Simulation summary

r2SCAN meta-GGA run on cubic NbFeSb (F-43m), (331) face, without spin polarization (remark: may be polar) finished: surface energy σ = 2.23 J m⁻²
r2SCAN+rVV10 run on TiSe3 (P21/m), (100) surface finished: surface energy σ = 0.31 J m⁻²
r2SCAN+rVV10 run on orthorhombic Y3Au4Zn2 (Amm2), (120) face finished: surface energy σ = 1.41 J m⁻²
r2SCAN+rVV10 run on monoclinic Ag2TeSe2 (C2/m), (110) face finished: surface energy σ = 0.42 J m⁻²
r2SCAN meta-GGA run on cubic Zr3Al2O (P4_132), (210) face finished: surface energy σ = 1.92 J m⁻²
r2SCAN+rVV10 run on orthorhombic BaIn (Cmcm), (010) face finished: surface energy σ = 0.37 J m⁻²
r2SCAN meta-GGA run on orthorhombic Sc5SbS4 (Immm), (010) face finished: surface energy σ = 0.52 J m⁻²
r2SCAN meta-GGA run on spinel CuCr2Se4, (311) face finished: surface energy σ = 0.74 J m⁻²
r2SCAN meta-GGA run on defect chalcopyrite CdGa2Se4 (I-4), (100) surface finished: surface energy σ = 0.49 J m⁻²
r2SCAN+rVV10 run on PtTeCl2 (P-1), (111) surface finished: surface energy σ = 0.28 J m⁻²
r2SCAN meta-GGA run on hexagonal ThNiAl (P-62m), (11-21) face, without spin polarization finished: surface energy σ = 1.44 J m⁻²
r2SCAN meta-GGA run on hexagonal YRu3B2 (P6/mmm), (10-11) face finished: surface energy σ = 2.36 J m⁻²
r2SCAN meta-GGA run on trigonal CoCuAl3 (P3m1), (10-10) face, without spin polarization finished: surface energy σ = 1.73 J m⁻²
r2SCAN meta-GGA run on hcp Gd (P63/mmc), (10-11) surface finished: surface energy σ = 0.95 J m⁻²
r2SCAN meta-GGA run on tetragonal V8Ni (I4/mmm), (101) face, without spin polarization finished: surface energy σ = 2.88 J m⁻²
r2SCAN meta-GGA run on rhombohedral Bi3MgO6 (R-3), (21-31) face (remark: perhaps lowered by a distortion) finished: surface energy σ = 0.23 J m⁻²
r2SCAN meta-GGA run on Ca4SiN4 (P21/c), (001) surface finished: surface energy σ = 1.00 J m⁻²
r2SCAN meta-GGA run on hexagonal TiVGaN (P6_3mc), (10-11) face finished: surface energy σ = 1.90 J m⁻²
r2SCAN+rVV10 run on rhombohedral Fe12As5 (R32), (11-23) face finished: surface energy σ = 1.32 J m⁻²
r2SCAN meta-GGA run on mullite-type Bi2Ga2Al2O9, (010) face finished: surface energy σ = 0.91 J m⁻²
r2SCAN+rVV10 run on orthorhombic BaTeS3 (Pnma), (101) face finished: surface energy σ = 0.39 J m⁻²
r2SCAN+rVV10 run on Rb2OsO2F4 (I4/mmm), (213) surface finished: surface energy σ = 0.24 J m⁻²
r2SCAN meta-GGA run on rhombohedral Ta2Fe3Ge (R-3m), (0001) face finished: surface energy σ = 2.61 J m⁻²
r2SCAN meta-GGA run on orthorhombic Pt3ZnB (Cmcm), (001) face finished: surface energy σ = 1.48 J m⁻²
r2SCAN meta-GGA run on cubic NiAl2 (Fm-3m), (111) face, without spin polarization finished: surface energy σ = 1.53 J m⁻²
r2SCAN meta-GGA run on orthorhombic ZnInAsSe (Pmn2_1), (010) face finished: surface energy σ = 0.38 J m⁻²
r2SCAN meta-GGA run on 3R-AgInO2, (01-12) face finished: surface energy σ = 0.78 J m⁻²
r2SCAN meta-GGA run on monoclinic Sr2Mg16In (Cm), (001) face finished: surface energy σ = 0.70 J m⁻²
r2SCAN+rVV10 run on Mn2Pt5Ge (Pbam), (010) surface finished: surface energy σ = 2.01 J m⁻²
r2SCAN+rVV10 run on rhombohedral La3ScO6 (R-3), (21-31) face finished: surface energy σ = 1.16 J m⁻²
r2SCAN meta-GGA run on hexagonal LaRh6Ge4 (P-6m2), (50-52) face finished: surface energy σ = 1.71 J m⁻²
r2SCAN+rVV10 run on rhombohedral SnAs2S6 (R3), (2-1-16) face finished: surface energy σ = 0.29 J m⁻²